First-principles data

Formula; Space group; System; Method; Remark; Result
KBiSe2; R3m; (11-20) surface, 8.4 Å film; HLE16; -; valence band maximum below the vacuum level 5.6 eV
Li4Pt3Si (lithium platinum silicide); R32; bismuth atom occupying a silicon lattice site (BiSi), site fraction 1/4; PBEsol; doubtful: two programs disagree under PBEsol; energy of substitution 2.7 eV
KNa2P (potassium sodium phosphide); Fm-3m; (110) face, 5.1 Å thick layer; HSE06; -; computed electronic band gap 0.6 eV
TaNi6Ga; P-6m2; neutral Ni vacancy (site 2 of 2), 24-atom cell; r2SCAN+rVV10; -; density of states within about 0.4 eV of the Fermi energy 0.597 states/eV per atom
Hf2NiGe2 (hafnium nickel germanide); C2/m; (010) face, 3.9 Å thick layer; r2SCAN; -; computed electronic band gap 0.0 eV
intermetallic Cu2PdSn; Pmn21; neutral palladium-on-tin antisite (PdSn), calculated in a cell of 32 atoms; PBEsol; -; density of states within about 0.4 eV of the Fermi energy 0.375 states/eV per atom
europium(II) chloride; Pnma; neutral chlorine vacancy (VCl) (3-fold site), calculated in a cell of 24 atoms; HSE06; doubtful; computed largest energy gap near the Fermi level 1.622 eV
MgYAl; P63/mmc; (10-10) surface, 13.1 Å film; r2SCAN+SOC; -; WF 3.6 eV
NaRuBi2O6 (sodium ruthenium bismuth oxide); P21/c; (001) face, 12.0 Å thick layer; HISS; "not the ground state; doubtful: this k-mesh is coarse for a metal"; electron affinity χ 3.5 eV
Y4PtSe2S; P2/m; -; r2SCAN; -; "lattice parameter a 7.088 Å; b 3.984 Å; length of lattice vector c 7.127 Å"
CaUO4; R-3m; -; HSE06; doubtful; CBM effective mass 3.17 m_0
Cs2CuAuI6 (cesium copper gold iodide); I4/mmm; (100) face, 8.1 Å thick layer; r2SCAN+D4; -; valence band maximum below the vacuum level 6.1 eV
intermetallic AuCuNi3Sn2(010); Cm; 3.9 Å thick layer; HSE06; -; computed electronic band gap 0.0 eV
CsCl-type iron monosilicide; -; zinc atom occupying a silicon lattice site (ZnSi), site fraction 1/16; OFR2; doubtful: the average over energy may be far from the value at the Fermi level itself, and can even change the other way; density of states within about 0.4 eV of the Fermi energy 0.214 states/eV per atom
TiPdP (titanium palladium phosphide); Pnma; -; HSE12s; -; density of states within about 0.4 eV of the Fermi energy 0.501 states/eV per atom
W2S3Se; Cm; -; HSE06@PBE; -; computed E_g^dir 1.972 eV
Zr2TaSiC4; P3m1; (11-20) surface, 8.5 Å film; r2SCAN+rVV10; -; WF 3.3 eV
chalcopyrite copper indium diselenide; -; arsenic atom occupying a selenium lattice site (AsSe), site fraction 1/16; PBEsol; -; computed HOMO-LUMO gap 0.000 eV
InGaBAs3; Imm2; Cd substituting for In, 1 in 5; r2SCAN; -; computed HOMO-LUMO gap 0.000 eV
BaPd2Cu3; P6/mmm; Ag substituting for Pd, 1 in 12; r2SCAN+SOC; -; density of states within about 0.4 eV of the Fermi energy 0.282 states/eV per atom
CaPt3PdB (calcium platinum palladium boride); P6/mmm; strontium atom occupying a calcium lattice site (SrCa) (18-fold site), 16.7% Sr substitution; PBEsol; -; density of states within about 0.4 eV of the Fermi energy 0.439 states/eV per atom
Ti2InN MAX phase; -; zirconium atom occupying a titanium lattice site (ZrTi), site fraction 1/16; HSE06; -; density of states within about 0.4 eV of the Fermi energy 0.388 states/eV per atom
MoPt6Ni5; Cmmm; Cu substituting for Pt (next to 2 Mo, 6 Ni and 4 Pt), 1 in 18; PBEsol; -; "density of states within about 0.4 eV of the Fermi energy 1.199 states/eV per atom; spin polarisation of the electronic states near the Fermi level -19.11 %; maximum spin magnetic moment on a single atom 0.456 Bohr magnetons"
intermetallic Nb5W; Cmmm; neutral niobium vacancy (VNb) (next to 4 Nb and 4 W), calculated in a cell of 24 atoms; r2SCAN; -; "average outward relaxation of the first-neighbor shell around the defect -0.082 Å; maximum atomic displacement in the host lattice 0.141 Å"